Calculated properties

We ran DFT (PBEsol) on HfPbO3 (P2_1/m, monoclinic) and found that its bulk modulus is 87 GPa. Experimentally, HfPbO3 (orthorhombic perovskite, Pbam) has a bulk modulus of 142 GPa.
We ran DFT (r2SCAN) on Ga2Au2CaSr (P-3m1, trigonal) (uniaxial strain ∥ [1-100]: -0.75%) and found that its lowest optical phonon at the zone centre (negative if imaginary) is 58.87 cm⁻¹.
When CuPdV2 (P4/mmm, tetragonal) (with the lattice vectors of V2NiCu) is calculated with vdW-DF-cx, the density of states within about 0.2 eV of the Fermi level is 0.937 states/eV per atom and the mean Fermi velocity is 3.675 10⁵ m/s.
We ran TM on Nb2HfS6 (P-31m, trigonal) and found that its density of states within about 0.2 eV of the Fermi level is 0.547 states/eV per atom.
We ran DFT (r2SCAN) on WAgNi4 (F-43m) and found that its energy of formation is 0.2 eV/atom.
We ran DFT (PBEsol) on Au2CdSiS4 (I-42m) (remark: doubtful: the gap is so narrow that the bands may be crossed or inverted) and found that its calculated band gap is 0.1 eV.
We ran mBEEF on ordered Ba0.75Ca0.25Te (Cmmm, orthorhombic) and found that its energy of formation is -2.0 eV/atom.
We ran hybrid DFT (HSE06) on PbIn2ICl5 (P1, triclinic) (remark: doubtful: it includes the strain energy of another functional's geometry) and found that its energy of mixing from In2PbI6 and In2PbCl6 in the R3 structure is 15.63 meV/atom.
When L21 MnFe2Ga (Fm-3m) is calculated with DFT (PBEsol) (remark: not the ground state), the volume is 11 Å³/atom.
When PbSn2Si (R3m, rhombohedral) is calculated with optB86b-vdW (remark: doubtful: it includes the strain energy of another functional's geometry), the energy of formation is 0.2 eV/atom.
When Co4N (Pm-3m) (+1.6% biaxial strain in the (001) plane) is calculated with DFT (r2SCAN), the calculated band gap is 0.0 eV.
We ran DFT (PBEsol) on Ta2Co (I4/mcm) (remark: without LO-TO splitting) and found that its top optical phonon is 333 cm-1.